Formula, System, Functional, Remark, Result
Y in place of Ga at the 180° domain wall on (10-10) in wurtzite GaN, "the zigzag inversion boundary IDB*, charge 0, one defect per 99 Å² of wall, wall moving held flat", HSE06 on r²SCAN+rVV10 geometries, not checked against measurements, "barrier to the wall stepping through the defect in the more favorable direction 3.364 eV; migration barrier for the domain-wall step through the defect, harder direction 3.580 eV; overall DW propagation barrier across the defect site (easier direction) 3.566 eV; Ea for domain-wall motion past the defect (overall, hard direction) 3.587 eV; DW migration barrier, defect-free, same wall area 3.425 eV"
vacancy of Pb paired with a vacancy of O at the 180° domain wall on (100) in tetragonal PbTiO3, "biaxially clamped to SrTiO3 along a and b, one defect of charge 0 per 65 Å² of wall, on sites (0, 0, 0) and (-0.5, -0.5, 0) of the nonpolar prototype cell, wall translated as a flat plane", PBEsol on r²SCAN+rVV10 geometries, not checked against measurements; the defect partly reverses its neighbours, "barrier to the wall stepping through the defect in the more favorable direction 0.101 eV; migration barrier for the domain-wall step through the defect, harder direction 0.199 eV; overall DW propagation barrier across the defect site (easier direction) 0.711 eV; Ea for domain-wall motion past the defect (overall, hard direction) 0.711 eV"
180° domain wall on (110) in ferroelectric orthorhombic Pca2_1 Hf0.5Zr0.5O2 with Hf substituted for Zr at the wall, "with the tetragonal pattern reversed and the polar layers in register, cations ordered in planes that alternate along c, charge 0, defect at (0, 0.5, 0.5) of the non-polar parent's cell, one defect per 74 Å² of wall, wall moving with oxygen crossing the cation plane", r²SCAN on r²SCAN+rVV10 geometries, not checked against measurements; depends on the cell's width, "barrier to the wall stepping through the defect in the more favorable direction 0.283 eV; migration barrier for the domain-wall step through the defect, harder direction 0.284 eV; overall DW propagation barrier across the defect site (easier direction) 0.283 eV; Ea for domain-wall motion past the defect (overall, hard direction) 0.284 eV; DW migration barrier, defect-free, same wall area 0.262 eV"
Y in place of Zr at the 180° domain wall on (010) in polar orthorhombic (Pca21) ZrO2, "with the tetragonal pattern reversed and the polar layers in register, which is locally Pbca, charge -1, defect at (0, 0, 0) of the non-polar parent's cell, one defect per 54 Å² of wall, wall moving with oxygen crossing the cation plane", PBEsol on r²SCAN+rVV10 geometries, "not checked against measurements; uncorrected for its images' field, which can attract the wall", "barrier to the wall stepping through the defect in the more favorable direction 0.718 eV; migration barrier for the domain-wall step through the defect, harder direction 0.748 eV; overall DW propagation barrier across the defect site (easier direction) 0.718 eV; Ea for domain-wall motion past the defect (overall, hard direction) 0.748 eV"